formula; symmetry; system; functional; computed minimum direct energy gap [eV]
Ga7P4As3; R3m; on the lattice of Al7P4As3; MS2; 1.476